DFT results

H2S adsorbed on bare cubic TaN(100), distorted, coverage 0.65 per nm², intact by RPBE (remark: the thin slab distorts; the surface is metastable, as it has a lower form; at best metastable, as a reacted form is lower in r2SCAN+rVV10) => shortest bond from adsorbate S to surface Ta 2.73 Å
rutile polymorph of TiO2, coherently strained (110) film, biaxial ε_∥ = 0%, I212121 symmetry by PBEsol (remark: not checked against measurements; its symmetry isn't settled) => strain energy relative to the stress-free cell 0.0 meV per formula unit, mean in-plane stress (positive if tensile) 0.0 GPa
Os grown pseudomorphically on Pd(100), overlayer coverage Θ = 1 monolayer by r2SCAN+rVV10 (remark: the slab's magnetism may be an artefact) => work function 5.68 eV, shortest distance from the first layer to substrate Pd 2.65 Å, Bader charge per atom of the first layer 0.08 e, magnitude of the top layer's Hirshfeld spin moment per atom 0.64 μB, top layer's d-band centre relative to the Fermi level -1.48 eV
HBr adsorbate on a bare hexagonal La2O3(0001) slab, coverage 0.83 per nm², reacted: split into Br (on La) and H (on O), 1 Br-H bond opened by rev-vdW-DF2//r2SCAN+rVV10 (remark: not checked against measurements; other products may be lower) => reactive adsorption energy from the gas (negative if exothermic) -1.82 eV
reaction CH2NH* → CH2* + NH* on Si/Ti-terminated C54-TiSi2(131) (axes a < b < c) by harmonic transition-state theory on RPBE//rev-vdW-DF2 => log10 of the forward rate constant in s⁻¹ (200 °C) 2.1, log10 of the forward rate constant in s⁻¹ (300 °C) 4.2, log10 of the forward rate constant in s⁻¹ (400 °C) 5.7, log10 of the backward rate constant in s⁻¹ (300 °C, per site at unit coverages) -5.4, log10 of the reaction probability per collision from the gas (300 °C) -1.5
monoclinic HfO2, Sr–H defect pair (Sr(Hf)–H(i)), charge -1, C1 symmetry, local vibrational mode: the 2nd highest of 2, a bend or wag of H across its bond to O by r2SCAN => harmonic wavenumber 883 cm-1, harmonic wavenumber (¹⁸O in place of ¹⁶O at an O 0.97 Å from the defect's H) 880 cm-1
bare TiN(100) surface, reaction MoCl5 → MoCl4* + Cl* at a full inhibitor layer of pivalic acid (bound by tBuCOOH → C5H9O2* + ½ H2; 3.9 per nm²), less one molecule per cell,, 1.78 nm² supercell by r2SCAN+rVV10 => Bader charge of the reacting Ti atom at the transition state 1.91 e, Bader charge of the reacting Mo atom at the transition state 1.80 e, Bader charge of the reacting Cl atom at the transition state -0.74 e
SrTiO3 (perovskite, 8 f.u. cell, 2 Hf in place of Ti), one quasi-random cell, stress-free, space group Cmc21, pseudocubic axes a ≤ b ≤ c by LDA (remark: not checked against measurements; functionals give different space groups; the cell is polar, so this may be a frozen ferroelectric's response; omits the quantum motion that keeps real SrTiO3 non-polar; includes local shifts around the defects) => ionic polarization from formal charges 11.2 μC/cm²
In(C6H15NO3)(H2O)3³⁺ (aq), capped octahedral, singlet, ligand bound by 3 alcohol OH and 1 amine N, protonated at coordinated alcohol O ×3; ligand, in any protonation state: triethanolamine by ωB97M-V/SMD//B3LYP-D4 with no outer waters => HOMO energy -10.808 eV, LUMO energy (may be a diffuse state) -0.035 eV, continuum solvation energy -1706.0 kJ/mol, dipole moment (about the center of mass) 6.05 D
junction with 7 monolayers of bcc Mo(110) between two fcc Ir(111) electrodes, layers given from bottom to top, coincidence supercell of 15:14:15 surface cells, strain ≤ 1.4%, close-packed directions rotated by 11° then 11° from one crystal to the next, both leads in the same orientation by r2SCAN (remark: an idealized interface) => interlayer spacing (between the lower Ir and the Mo) 2.29 Å, shortest Ir-Mo distance (between the lower Ir and the Mo) 2.48 Å
hydroxylated α-Al2O3(0001), with 15.3 bridging OH per nm², F atom (bonded to Mo) of intact adsorbed MoF6, coverage 0.73 per nm² by r2SCAN ΔSCF on r2SCAN+rVV10 geometries (remark: its lab check passed, but had no case like this; a bond of the surface opens; less sure, as electrons probably drifted into a level that the hole pulls down; a charge-transfer final state, so the main line may lie higher) => core-level F 1s binding energy (from the vacuum level of the adsorbate-free surface, calibrated to one measured line) 689.37 eV
Si(CH3)2(OC(CH3)(CHC(CH3)(O))) on Ir(111) by rev-vdW-DF2 => shortest bond from adsorbate O to surface Ir 2.13 Å, shortest bond from adsorbate C to surface Ir 2.15 Å, shortest bond from adsorbate Si to surface Ir 2.38 Å, longest C-C bond length within the adsorbate 1.54 Å, longest C-O bond length within the adsorbate 1.41 Å, O-Si bond length within the adsorbate 1.71 Å
dissociative (e,2e) reaction of gas-phase SiF2(OSiH3) leading to neutral SiF(OSiH3) and the F⁺ ion by PBE0-D3(BJ)//ωB97X-D3(BJ) (remark: not checked against measurements) => thermochemical threshold energy at 0 K 22.00 eV
B1-phase AlN with Mg occupying 12.5% and Si occupying 12.5% of cation sites, fully relaxed, single Al36Mg6Si6N48 SQS by r2SCAN+rVV10 => volume per cation site 16.53 Å³
zinc blende Si0.5Ge0.5, Fe on the Si site, ordered alloy, total magnetic moment 4 μB for q = 0 and 5 μB for q = -1 by r2SCAN (remark: the spin is unsure; the carrier changes its orbital on the way; depends on the cell's size; from an extrapolated curve; such barriers missed their lab check, and real ones can be far lower) => classical capture barrier from the configuration-coordinate curves (electron capture at charge 0) 1.61 eV
β-Si3N4(0001) with 6.0 NH2/nm² and 6.0 NH/nm², band of the twist of NH2 bonded to two Si (mixed with the Mo-N stretch of N bonded to Mo and Si; the higher in wavenumber of 2 such; one mode per cell) at the reacting site after the step N-MoF5* + NH3 → N-MoF4(NH2)* + HF (earlier: MoF6 binds at N-H and loses F as HF; one surface proton had also moved), cell area 1.5 nm² by PBEsol (remark: such values missed their lab check in r2SCAN+rVV10; the product may have lower forms) => harmonic wavenumber 1111 cm-1
dried amorphous SiO2 surface with strained, exposed Si and a free OH density of 1.4 nm⁻², Si atom (bonded to 2 N and 2 C) of intact adsorbed SiMe2(NMe2)2, adsorbate coverage of 0.69 per nm² by r2SCAN ΔSCF on r2SCAN+rVV10 geometries (remark: not checked against measurements; one small patch, and a learned potential made the glass; the surface is metastable, as it has a lower form) => core-level Si 2p3/2 binding-energy shift (relative to Si bonded to 2 N and 2 C in gaseous SiMe2(NMe2)2) 1.49 eV, initial-state part of the Si 2p3/2 shift (relative to Si bonded to 2 N and 2 C in gaseous SiMe2(NMe2)2) 2.21 eV, final-state (screening) part of the Si 2p3/2 shift (relative to Si bonded to 2 N and 2 C in gaseous SiMe2(NMe2)2) -0.72 eV
single Ti dopant replacing a host atom 1.2 Å under the Rh(110) surface by r2SCAN+rVV10 on rescaled rev-vdW-DF2 geometries (remark: the same calculation in rev-vdW-DF2 missed its lab check on pure metals) => substitution energy (Ti taken from solid Ti, Rh returned to solid Rh) -2.85 eV, segregation energy (from the like site 5.2 Å deep, negative if this site is favored) -0.20 eV
gaseous SbH2(SH), name: dihydrido(sulfanyl)antimony by r2SCAN-D4//ωB97X-D3(BJ) (remark: not checked against measurements) => vertical ionization energy 9.41 eV, adiabatic ionization energy 8.83 eV, adiabatic electron affinity 0.61 eV, anion vertical detachment energy 1.29 eV
Re on Mo's site in free-standing monolayer MoSi2N4 by dielectric-dependent range-separated hybrid r2SCAN (remark: a shallow level, mostly set by the cell's size; depends on the cell's size; such values missed their lab check) => transition level above valence band (+1/0) 2.03 eV, transition level below conduction band (+1/0) 0.82 eV, transition level relative to the vacuum level (+1/0) -4.00 eV
one S atom on free-standing monolayer h-BN with a divacancy, where the atom lands by HSE06-D3(BJ) on r2SCAN+rVV10 geometries (remark: bonds of the sheet break open) => calculated gap between the filled and empty levels at Γ (in a periodic sheet of 70 atoms) 3.82 eV
gas-phase electron-impact dissociative ionization e + CF3SO3H → CF2SO2OH⁺ + F + 2e, parent molecule: trifluoromethanesulfonic acid by r2SCAN-D4//ωB97X-D3(BJ) (remark: not checked against measurements) => thermochemical threshold energy at 0 K 14.09 eV
amorphous In-Ga-Zn oxide (In:Ga:Zn = 1:1:2), O atom (bonded to 2 In and 1 Ga at 1.88 to 2.19 Å), defect-free, quenched sample 2 by r2SCAN (remark: such values missed their lab check; a learned potential made the glass) => quadrupole coupling C_Q of ¹⁷O 4.54 MHz, field-gradient asymmetry η 0.62
3R-InSe, N on the Se site, substitutional site 3a, coordination number 3 with In ligands, mean bond length at the site 2.65 Å by r2SCAN+rVV10 => Bader charge of the N atom (defect charge 0) -1.29 e, Bader charge of the N atom (defect charge -1) -1.39 e
Mo(110)-(2×1) with 0.5 ML of O in threefold hollow sites, surface Mo atom (bonded to O and 10 Mo, and to C of the adsorbate; 1.0 Å below the adsorbate-free surface's top heavy atom) beside intact adsorbed tricarbonyl(2,3-dimethylbutadiene)ruthenium, adsorbate coverage of 0.89 per nm² by r2SCAN ΔSCF on r2SCAN+rVV10 geometries (remark: its lab check passed, but had no case like this; at best metastable, as a reacted form is lower) => core-level Mo 3d5/2 binding energy (from the Fermi level, calibrated to one measured line) 228.26 eV, core-level Mo 3d5/2 binding-energy shift (relative to the substrate's own line) 0.36 eV, initial-state part of the Mo 3d5/2 shift (relative to the substrate's own line) 0.52 eV, final-state (screening) part of the Mo 3d5/2 shift (relative to the substrate's own line) -0.16 eV
one N atom replacing one O atom in a-InGaZnO4 at a reduced density of 5.24 g/cm³, O site, originally CN = 4 with r(Ga–O) = 1.86, 1.90 Å and r(Zn–O) = 2.03, 2.27 Å by r2SCAN (remark: a learned potential made the glass; not checked against measurements, and a related check on crystals missed; the RPA puts such levels lower in energy; one site in one model; includes a lasting rearrangement of the glass) => transition level below conduction band (+1/-1) 1.23 eV
single Ni vacancy on Si-terminated NiSi(011) (MnP type), unreconstructed, termination with the lowest surface energy by PBEsol + transition-state theory with r2SCAN vibrations (remark: the same calculation in r2SCAN missed its lab check on pure metals' adatoms; a lower path may exist) => log10 of the defect's own diffusion coefficient in cm²/s at 300 °C (along [100]) -10.7, log10 of the surface mass-transport diffusivity δD in cm³/s at 100 °C (along [100], stoichiometric crystal) -33.1, log10 of the surface mass-transport diffusivity δD in cm³/s at 300 °C (along [100], stoichiometric crystal) -24.2, log10 of the surface mass-transport diffusivity δD in cm³/s at 400 °C (along [100], stoichiometric crystal) -21.7
Pca2_1 Hf0.5Zr0.5O2:(Gd,Ga) with 3.12% Gd and 3.12% Ga on the cation sublattice and 1.56% charge-compensating V_O on the O sublattice, fully relaxed, single Hf15Zr15GdGaO63 SQS by PBEsol => mean static permittivity (at fixed strain) 25.2, static permittivity along the long axis a (at fixed strain) 21.6, static permittivity along b (at fixed strain) 26.6, static permittivity along the polar axis c (at fixed strain) 27.4
antipolar orthorhombic (Pbca) HfO2 with Sc on 3.12% of the cation sites and F on 1.56% of the anion sites, stress-free, one quasi-random Hf31ScO63F cell by LDA (remark: not checked against measurements) => energy relative to the polar Pca21 phase -17.5 meV per formula unit
bare Ru(0001), surface Ru atom (bonded to 9 Ru, and to C of the adsorbate; 0.1 Å above the adsorbate-free surface's top heavy atom; one of 2 alike) beside intact adsorbed W(CO)6, coverage 0.99 per nm² by PBEsol ΔSCF on r2SCAN+rVV10 geometries (remark: its lab check passed, but had no case like this; at best metastable, as a reacted form is lower) => core-level Ru 3d5/2 binding energy (from the Fermi level, calibrated to one measured line) 279.70 eV, core-level Ru 3d5/2 binding-energy shift (relative to the substrate's own line) -0.29 eV
amorphous Ga-Zn-O with Ga:Zn = 2:1, O atom (bonded to 2 Ga and 1 Zn; to 2 Ga and 2 Zn without the defect; 2.49 Å from the defect) at interstitial H (charge +1; as a hydroxyl; nearest metals Zn at 2.2 Å, Zn at 2.4 Å, Zn at 2.5 Å, Ga at 2.7 Å and Zn at 2.9 Å) by r2SCAN (remark: not checked against measurements; a learned potential made the glass; without the cell's charged background, about 0.2 eV higher per unit of positive charge; with the core hole its sign may differ) => initial-state O 1s binding-energy shift (relative to its element's mean in the defect-free film) 0.06 eV, initial-state O 1s binding-energy shift (relative to the same atom without the defect) -0.01 eV
an adlayer of atomic Al on Al-terminated RuAl(100), 1.07 nm² cell by rev-vdW-DF2 (remark: not checked against measurements; at best metastable in rev-vdW-DF2) => mean formation energy per adsorbate (14.9 per nm², against Al(s)) 0.03 eV, mean formation energy per adsorbate (16.7 per nm², against Al(s)) 0.09 eV